| crystal | symmetry | method | onset of direct absorption at 1 per μm [eV] | calculated onset above band gap [eV] | onset of direct absorption at 10 per μm [eV] | direct absorption at 589 nm [per μm] | efficiency of an ideal solar cell 0.5 μm thick by direct absorption [%] |
|---|---|---|---|---|---|---|---|
| N2O3Ti3 | No. 8 | r2SCAN shifted to the HSE06 gap | 3.07 | 0.09 | 3.34 | 0.00 | 3.6 |
| C4H6N4 | C2/c | r2SCAN+rVV10 shifted to the HSE06 gap | 3.34 | 0.21 | 3.66 | 0.00 | 2.0 |
| BaF12V2 | No. 5 | r2SCAN+rVV10 shifted to the HSE06 gap | 5.03 | 0.05 | 5.11 | 0.00 | 0.0 |
| F4NaV | No. 14 | r2SCAN+U shifted to the HSE06 gap | 3.48 | 0.03 | 6.48 | 0.00 | 1.2 |